Simulation summary

According to vdW-DF-cx, K2MgCl2Br2 (I4/mmm) has a calculated direct gap E_g,dir of 4.565 eV.
According to DFT-LDA, CClN (I4mm) (at 4.5 GPa) has a calculated direct gap E_g,dir of 4.322 eV.